HSE06 predicts that AlTiPt6 [No. 123] has a computed band gap of 0.00 eV.